DFT results

transition-state theory on optB88-vdW//r2SCAN+rVV10 run on bare W(110), reaction Mo(MeCp)(CO)2(NO) → Mo(MeCp)(CO)(NO)* + CO* (Mo(MeCp)(CO)2(NO) = dicarbonyl(methylcyclopentadienyl)(nitrosyl)molybdenum) at a full inhibitor layer of acetylacetone (enol) (bound by Hacac → C5H7O2* + ½ H2; 2.7 per nm²), 1.48 nm² cell, gas at 10 Pa (remark: not checked against measurements; from a constrained structure, not a true saddle; the final products' energy is unknown; the top may be a constrained point on the way into the layer; with estimated vibrations) finished: common logarithm of the net per-site reaction rate in s⁻¹ at 150 °C, competition from other reactions ignored = -25.5, common logarithm of the net per-site reaction rate in s⁻¹ at 250 °C, competition from other reactions ignored = -21.6, common logarithm of the net per-site reaction rate in s⁻¹ at 350 °C, competition from other reactions ignored = -18.9
r²SCAN run on Lu-substituted wurtzite AlN (33.3% cation-site substitution), (0001) film at +3% biaxial strain, one quasi-random Al32Lu16N48 cell, uniform polarization reversal through the layered hexagonal structure (remark: the same calculation in r2SCAN+rVV10 missed its lab check; real films switch at far lower fields) finished: theoretical intrinsic coercivity from the steepest slope of the polarization-reversal path, forward = 17.6 MV/cm, intrinsic switching field from the maximum slope of the energy path, backward = 17.7 MV/cm
r2SCAN-D4//PBE0-D3(BJ) run on gas-phase reaction Ga(dmamp) → Ga + dmamp, dmamp: 1-dimethylamino-2-methyl-2-propoxo (remark: not checked against measurements) finished: bond dissociation enthalpy at 298 K = 397.4 kJ mol⁻¹
rev-vdW-DF2 run on hexagonal Al5W(10-11) slab [P6322], outer planes as cut: Al/Al/Al/Al at depths of 0.0/0.3/0.6/0.9 Å, number 2 by rising energy of 2 such terminations, which differ deeper down (remark: not checked against measurements) finished: WF = 4.7 eV
r²SCAN run on cubic titanium(III) nitride [Fm-3m], in tension along [210], other stresses relaxed finished: smallest Christoffel matrix eigenvalue ρv² over all directions at 7.5% tensile strain = 129.1 GPa, smallest Christoffel matrix eigenvalue ρv² over all directions at 10% tensile strain = 88.6 GPa
HSE06 on r2SCAN geometries run on amorphous In-Ga-Zn oxide (In:Ga:Zn = 2:1:1), O atom (bonded to 3 In; 3.20 Å from the defect) at an O vacancy holding one H (charge +1; as H on metal; the missing O was bonded to 3 In and 1 Zn; nearest metals Zn at 1.9 Å, In at 2.1 Å, In at 2.5 Å, In at 2.6 Å and Zn at 3.5 Å) (remark: such values missed their lab check; a learned potential made the glass) finished: nuclear quadrupole coupling constant C_Q of ¹⁷O = 5.65 MHz
r2SCAN+rVV10 run on Si(111) with a full layer of F, one on each top Si atom, etch step (*Si)2SiF2 + F(g) → (*Si)SiF3 + *Si• (F• breaking the Si-Si back bond; once the site has reacted with 1 F2), 1.15 nm² cell (remark: an adsorbed atom starts beneath the surface; the path was followed in a higher electronic state) finished: zero-point energy correction to the reaction energy, from separated reactants to product = 0.07 eV
r2SCAN + Boltzmann transport run on hexagonal rhodium monotelluride [P63/mmc] (remark: this method missed its lab check) finished: a-axis electron mean free path at 295 K, ρλ/ρ_ph = 4.58 nm, electron mean free path in the c direction at 295 K, as the ρλ product over the electron-phonon resistivity = 3.67 nm, a-axis electron mean free path at 295 K (current-weighted average) = 4.79 nm, current-weighted electron MFP along c at 295 K = 4.34 nm
r2SCAN ΔSCF run on amorphous indium gallium zinc oxide with an atomic ratio of In:Ga:Zn = 10:1:1, In atom (neighbours O at 2.13, 2.16, 2.23, 2.23 and 2.51 Å; H at 1.85 Å; nearest metal In at 3.27 Å; 1.85 Å from the defect) at an O vacancy holding one H (charge -1; as H on metal; the missing O was bonded to 3 In; nearest metals In at 2.1 Å, In at 2.1 Å, In at 3.1 Å, In at 3.6 Å and Ga at 3.7 Å) (remark: not checked against measurements; a learned potential made the glass; it may ionize in a larger cell; metals trap two of the electrons, and in HSE06 such forms are almost never as stable as charge +1; includes a lasting rearrangement of the glass; without the cell's charged background, about 0.2 eV higher per unit of positive charge) finished: E_B(In 3d) − ⟨E_B(In 3d, defect-free film)⟩ = -0.02 eV
GGA-PBEsol run on monoclinic Bi4I [C2/m], r2SCAN structure, axes b < c < a (remark: without dispersion, so weakly bound layers or chains may lie too far apart) finished: average carrier speed at the Fermi level = 4.79 ×10⁵ m/s
LAK on r2SCAN geometries run on gallium zinc oxide (amorphous, 5 Ga per 1 Zn), O atom (bonded to 3 Ga; 2.50 Å from the defect) at interstitial H (charge -1; as H on metal; nearest metals Ga at 1.5 Å, Ga at 1.8 Å, Ga at 3.0 Å, Ga at 3.1 Å and Ga at 3.2 Å) (remark: such values missed their lab check; a learned potential made the glass; usually not the lowest form at this charge; the sign means little, as η is near 1) finished: nuclear quadrupole coupling constant C_Q of ¹⁷O = 3.87 MHz
RPBE//rev-vdW-DF2 run on H2O* + I* → HI* + OH* step on the (111) surface of Rh (remark: not checked against measurements) finished: reaction energy E_rxn, non-interacting separate adsorbates = 2.07 eV